At the PET-OMat-S (machine-learned potential) level, Sn7C [P-43m] shows a volume of 31 Å³ per atom.
At the DFT-HSE06 level, AuAlPt2F12 [P-1] shows a theoretical band gap of 2.0 eV.